amorphous InGaZnO₄, In atom (neighbours O at 2.07, 2.07, 2.10, 2.12 and 2.48 Å; nearest metal In at 2.98 Å; 2.34 Å from the defect) at interstitial H (charge +1; as a hydroxyl; nearest metals In at 2.3 Å, Ga at 2.4 Å, In at 2.5 Å, Ga at 2.6 Å and Ga at 2.9 Å)
functional: LAK ΔSCF on r2SCAN geometries
remark: not checked against measurements; a learned potential made the glass; without the cell's charged background, about 0.2 eV higher per unit of positive charge
EB(In 3d) − ⟨EB(In 3d, defect-free film)⟩: 0.30 eV

gas-phase reaction SnCl2(NMe2)2 → SnCl2(NMe2) + NMe2
functional: ωB97M-V//PBE0-D3(BJ)
remark: not checked against measurements
bond dissociation enthalpy (BDE) at 298 K: 216.8 kJ mol⁻¹
Gibbs free energy change of the reaction at 298 K and 1 bar: 153 kJ mol⁻¹
Gibbs free energy change of the reaction at 500 K and 1 bar: 109 kJ mol⁻¹
Gibbs free energy change of the reaction at 700 K and 1 bar: 67 kJ mol⁻¹

bare Si(001) slab with the (2×1) reconstruction, band of the rock of AsH2 bonded to Ge (one mode per cell) at the reacting site after the step AsH3(g) → AsH2* + H* (at neighbouring atoms of two dimers in one row (bare Ge and bare Ge)), slab model with a cell area of 2.4 nm²
functional: r2SCAN+rVV10
remark: not checked against measurements; this method's intensities are noisy on Si and Ge, and weak ones by twofold or more; the product may have lower forms
absolute IR intensity A per cell (E-field perpendicular to the surface): 1.2 km/mol

Al₈Mo₃ [C2/m, no. 12], chemical (antisite) disorder, chemical long-range order 0.01 on a scale from 0 for random to 1 for ordered, stationary atoms, mean over directions
functional: PBEsol + Kubo-Greenwood
remark: not checked against measurements; a cell changed shape, which a film might not allow
ρ_res: 143 uOhm cm

CO₂ on a (2×1)-O overlayer at threefold hollows on W(110), θ_O = 1/2 ML, adsorbed as the whole molecule, 0.88 per square nanometre
functional: r2SCAN+rVV10
remark: a lower site may have been missed
adsorbate charge state from Bader charge analysis (net charge, electron gain negative): -1.06 e
change in work function on adsorption (ΔΦ): 0.66 eV

bilayer of α-In2Se3 (fourfold side up) on α-In2Se3 (fourfold side down) midway between AbBcA BaCcB and AbBcA CbAaC stacking, vertical pressure Pz = 4 GPa, site labels in bottom-up order, uppercase anions
functional: r2SCAN+rVV10
remark: not checked against measurements; a layer's own planes slip at some shifts, so it may keep its form only by symmetry
energy (enthalpy) relative to AbBcA BaCcB stacking: 65.67 meV per unit cell
interlayer spacing d (between the facing atomic planes): 2.718 Å

OH⁻-induced rupture of the Si–F bond of SiH₃-F in aqueous media, 3 extra explicit H2O, [etchant] = 1 M, associative pathway
functional: PBE0-D3(BJ)/SMD//B3LYP-D4
remark: this method missed its lab check; the change with temperature is unreliable; rough, as its top isn't a saddle
log10 of the pseudo-first-order Eyring rate constant per bond in s⁻¹ at 80 °C and 1 mol/L etchant: 7.2

gas-phase dissociative ionization e⁻ + HfCpMe2 → HfMe2 + Cp⁺ + 2 e⁻
functional: CCSD(T)//ωB97X-D3(BJ)
remark: not checked against measurements; the spin-orbit correction may lower a closed shell slightly too much
0 K thermochemical limit for the reaction: 12.77 eV

a-InGaZnO (In:Ga:Zn = 1:1:2), Ga atom (neighbours O at 1.79, 1.81 and 1.82 Å; nearest metal In at 2.85 Å; 1.85 Å from the defect) with the most spin in its sphere at an O vacancy (charge +1; the missing O was bonded to 1 In and 2 Ga; nearest metals Ga at 1.8 Å, In at 2.3 Å, Ga at 3.0 Å, Zn at 3.1 Å and Ga at 3.4 Å)
functional: r²SCAN
remark: not checked against measurements; a learned potential made the glass; it may ionize in a larger cell; this method's Ga and In couplings were 30 to 70% too small in two measured radicals; the isotropic part lacks core polarization; this form is never the stable one in HSE06
⁶⁹Ga Fermi-contact hyperfine constant: 1072 MHz
smallest-magnitude principal value of the ⁶⁹Ga hyperfine tensor: 1024 MHz
⁶⁹Ga hyperfine coupling Ayy (intermediate-magnitude principal value): 1026 MHz
largest-magnitude principal value of the ⁶⁹Ga hyperfine tensor: 1167 MHz

a-InGaZnO (In:Ga:Zn = 5:1:3), O atom (bonded to 1 In and 3 Zn; 3.35 Å from the defect) at interstitial H (charge +1; as a hydroxyl; nearest metals Zn at 2.6 Å, In at 2.8 Å, Zn at 2.8 Å, In at 2.9 Å and Ga at 3.0 Å)
functional: HSE06 on r2SCAN geometries
remark: such values missed their lab check; a learned potential made the glass; includes a lasting rearrangement of the glass
¹⁷O QCC (C_Q): 2.17 MHz

monoclinic ZrO2 [P21/c], vacancy of O, charge -1, spin 1/2, on the O site with 4 Zr at a mean 2.21 Å, about C1 symmetry, nucleus: Zr with 6 O at 2.03 to 2.32 Å, 3.31 Å from the atom with the most spin
functional: HSE06
remark: hardly checked against measurements for such a metal; much of the isotropic part may be the PAW potential's error; the isotropic part is numerically unsure by about 3 MHz; the orbital term is left out, and may be large; the isotropic part lacks core polarization
⁹¹Zr isotropic hyperfine coupling constant: 10.8 MHz

bare (100) face of TiN, reaction MoCl5 → MoCl4* + Cl* at a full inhibitor layer of pyridine (bound by pyridine → C5H4N* + ½ H2; 4.5 per nm²), lateral cell area 1.78 nm², under 10 Pa of gas
functional: transition-state theory on r2SCAN+rVV10
remark: not checked against measurements; each molecule is taken to wait as the bound ion; from a constrained structure, not a true saddle; its electronic state is in doubt; the adsorbed precursor is ionized, so this holds only at about one per cell; the top may be a constrained point on the way into the layer; with estimated vibrations
Arrhenius activation energy referenced to the adsorbed state at 400 °C: 0.60 eV
log10 of the attempt frequency for reaction from the adsorbed state in s⁻¹ at 400 °C: 11.3
log10 of the surface reaction rate constant relative to the adsorbed state, k in s⁻¹, T = 400 °C: 6.8
log10 of the forward turnover frequency in s⁻¹ at 400 °C, neglecting the reverse reaction: 4.1

MgCp2 adsorbed on a free sheet of graphene, adsorbed as the whole molecule, 0.77 per square nanometre
functional: r2SCAN+rVV10
adsorbate charge state from Bader charge analysis (net charge, electron gain negative): 0.00 e
change in work function on adsorption (ΔΦ): 0.03 eV

V_O with added H near the a-Al₂O₃/a-InGaZnO₄ interface, within non-crystalline InGaZnO₄, 6.6 Å from interface no. 2
functional: HSE06
remark: one site in one model; the passivant doesn't stay bonded at the defect; this method missed its lab check
isotropic hyperfine coupling constant A_iso of the 115In nucleus with the most spin density, charge state +2: 3966.6 MHz

gas-phase reaction LaCl3(OMe2) → LaCl3 + Me2O
functional: CCSD(T)//PBE0-D3(BJ)
remark: not checked against measurements
bond dissociation enthalpy (BDE) at 298 K: 118.8 kJ mol⁻¹

bare Ru(0001), reaction Hf(NEtMe)4 → C12H31HfN4* + H* (by C-H scission; Hf(NEtMe)4 = tetrakis(ethylmethylamido)hafnium) at a full inhibitor layer of aniline (bound by aniline → C6H6N* + ½ H2; 1.9 per nm²), less one molecule per cell,, 1.57 nm² cell
functional: r2SCAN+rVV10
remark: not checked against measurements
apparent activation energy relative to the separated reactants: -2.57 eV
activation energy Ea referenced to the adsorbed state: 0.55 eV
ΔE‡ shift of the TS level by the inhibitor (inhibited − uninhibited, best site on each): 0.89 eV
ΔE_rxn (separated reactants → adsorbed products): -3.30 eV

B2 PdSc, geometry optimized at the r²SCAN level
functional: PBEsol + Boltzmann transport with a constant relaxation time
remark: the same calculation in r2SCAN missed its lab check on Hall coefficients for a constant mean free path
ordinary RH (295 K, B → 0): -0.445 ×10⁻¹⁰ m³/C

theta-aluminum(III) oxide, V_Al defect, q = -2, S = 1/2, 4-fold coordinated Al site with a mean O–Al distance of 1.77 Å, approximate Cs symmetry
functional: r2SCAN on HSE06 geometries
N↑ − N↓ summed over all Al atoms: -0.01 electrons
N↑ − N↓ summed over all O atoms: 1.01 electrons

HCHO* dissociation to HCO* + H* at the (111) surface of copper
functional: optB88-vdW//rev-vdW-DF2
remark: not checked against measurements
ΔEr (each adsorbed species calculated separately): 0.29 eV

aqueous cleavage of the Si-O bond of SiF3-OSi(CH3)3 (a cluster model of a silylated oxide or low-k film) by F⁻, 3 extra explicit H2O, [etchant] = 1 M, associative pathway
functional: r2SCAN-D4/SMD//B3LYP-D4
remark: this method missed its lab check
relative Gibbs energy of intermediate 1 (adduct, 25 °C, separated reactants = 0): -14.8 kJ mol⁻¹
G_rel(TS2) at 25 °C (Si–O bond making, isolated reactants = 0): 0.8 kJ mol⁻¹
ΔG of the second intermediate vs. separated reactants (adduct, 25 °C): -7.1 kJ mol⁻¹
relative free energy of TS3 (3 H transfers, 25 °C, isolated reactants = 0): 18.1 kJ mol⁻¹
Gibbs free energy of the third intermediate (adduct) relative to the separated reactants at 25 °C: 1.6 kJ mol⁻¹
TS4 Gibbs energy ΔG referenced to the separate reactants at 25 °C (Si–O bond rupture): 9.4 kJ mol⁻¹

Si₀.₅Ge₀.₅(100) with all dimers as OH–Si–Ge–H, alternating in orientation along the row, O atom (in Cl2HMoO2; bonded to Mo; accepting an H bond from O) of reacted MoO2Cl2 (split into Cl2MoO (on Ge and H) and O (on Ge and Si)), at a coverage of 0.82/nm²
functional: r2SCAN ΔSCF on r2SCAN+rVV10 geometries
remark: its lab check passed, but had no case like this; one random arrangement of the alloy; other products may be lower; less sure, as electrons probably drifted into a level that the hole pulls down
binding energy Eb of the oxygen 1s level with respect to the vacuum level of the surface without adsorbates (calibrated to one measured line): 535.61 eV

gas-phase dissociative ionization e⁻ + CuMe2 → CuMe⁺ + CH3 + 2 e⁻
functional: ωB97M-V//ωB97X-D3(BJ)
remark: not checked against measurements; the double hybrid and the other functionals disagree
0 K thermochemical limit for the reaction: 9.79 eV

cyclo[CH₂CH₂CH₂CH₂CH₂](ads) on Ir(211)
functional: r2SCAN+rVV10//rev-vdW-DF2
remark: the same calculation in rev-vdW-DF2 missed its lab check
chemisorption or physisorption energy (negative if bound): -0.93 eV
ΔE_form (ref. CH₄(g) and H₂(g)): 2.99 eV

Ir in place of one Al atom 4.9 Å below the Al/Sc-terminated Al3Sc(111) surface
functional: RPBE on rescaled rev-vdW-DF2 geometries
remark: the same calculation in rev-vdW-DF2 missed its lab check on pure metals
Ir_Al defect formation energy with chemical potentials from solid Ir and solid Al: -0.97 eV